Computed values

[r2SCAN] SrAuSn2 (Cmcm): average volume of strontium atoms by Bader partitioning = 21.0 Å³, average volume of gold atoms by Bader partitioning = 29.2 Å³, average volume of tin atoms by Bader partitioning = 30.2 Å³
[r2SCAN] CaAgGe2 (Pnma): main component Vzz of the EFG tensor at Ca = -0.50 ×10²¹ V/m², EFG asymmetry (Ca) = 0.38, Ca quadrupolar coupling constant CQ (absolute value) = 0.498 MHz, position of the highest-frequency peak in the calcium NQR spectrum = 0.105 MHz, main component Vzz of the EFG tensor at Ag = 3.40 ×10²¹ V/m², EFG asymmetry (Ag) = 0.41